Simulation summary

[r²SCAN] Au1 Ni3 Sc4 (space group #166): ratio of absorption cross-section to particle volume for a small sphere suspended in water at wavelengths of 400 to 700 nm = 22 μm²/μm³, ratio of absorption cross-section to particle volume for a small sphere suspended in water at wavelengths of 700 to 1350 nm = 10 μm²/μm³
[r2SCAN + spin-orbit coupling] Cl6 Fr2 Ga1 Tl1 (space group #225): valence-band spin-splitting energy = 0.00 meV, linear-in-k valence-band spin-splitting parameter = 0.00 eV Å, spin splitting ΔCB = 0.00 meV, k-linear conduction-band spin-splitting coefficient = 0.00 eV Å
[r²SCAN] Mg2PtGa (space group P63/mmc): magnitude of e²qQ/h at the Ga site = 62.5 MHz, highest zero-field quadrupole resonance frequency of the Ga nuclei = 31.3 MHz
[HSE] C12H18N4NiO3 (space group #2): theoretical band gap Eg = 3.23 eV
[r²SCAN] Al2 Au2 Mg1 Y1 (space group #164): electronic DOS at the Fermi energy = 0.45 per eV per atom
[r²SCAN] KPb(CO3)2 (space group C2/c): EFG tensor eigenvalue Vzz for K = 1.31 ×10²¹ V/m², quadrupole asymmetry parameter for potassium = 0.72, magnitude of e²qQ/h at the K site = 1.91 MHz, highest zero-field quadrupole resonance frequency of the K nuclei = 1.04 MHz, EFG tensor eigenvalue Vzz for Pb = 11.1 ×10²¹ V/m², quadrupole asymmetry parameter for lead = 0.35
[r²SCAN] Ti3Ni2Cu (space group Cmmm): largest on-site spin moment (sphere-integrated) = 0.60 μB
[r²SCAN] Pd1 Rh1 Sb4 (space group #14): electronic DOS at the Fermi energy = 0.48 per eV per atom
[r²SCAN] Ca1 Cu10 Mg1 (space group #47): hyperbolic spectral bandwidth Δ(ħω) = 0.00 eV, avg. Im ε_inter for λ from 800 to 2500 nm = 33
[r²SCAN] Ba1 Ca1 Cu10 (space group #47): real part of the relative permittivity at 633 nm = -8.3, imaginary part of the dielectric function at 633 nm = 9.8
[r²SCAN] Au2 Pd5 Zr1 (space group #55): Zr 4d partial density of states at the Fermi level per eV per Zr atom = 0.36, Pd 4d partial density of states at the Fermi level per eV per Pd atom = 0.19, Au 5d partial density of states at the Fermi level per eV per Au atom = 0.059
[r2SCAN+U] Ac3 Mn1 Ni2 O9 (space group #164): volume = 12.1 A^3/atom
[r2SCAN+rVV10 shifted to the HSE06 gap] Dy1 P2 Se6 Tl1 (space group #4): refractive index nb at 589 nm = 3.04, principal refractive index at 589 nm (16° from a) = 3.04, index of refraction at 589 nm for light polarized 17° from the c-axis = 3.14
[r²SCAN] Li3 Sc1 Se3 (space group #148): electron band mass = 2.20 m₀
[r²SCAN] Ag1 O24 P6 Ti4 (space group #2): stiffness coefficient c44 = 58.6 GPa, stiffness coefficient c55 = 35.2 GPa, stiffness coefficient c66 = 58.1 GPa, stiffness coefficient c14 = 19.8 GPa, stiffness coefficient c15 = -0.4 GPa, stiffness coefficient c16 = -3.7 GPa
[r2SCAN+rVV10] In1 Sb2 Se3 (space group #164): number of electrons in occupied 4p states per Se atom = 4.5, barycentre of the filled part of the Se 4p band referenced to the Fermi energy = -3.51 eV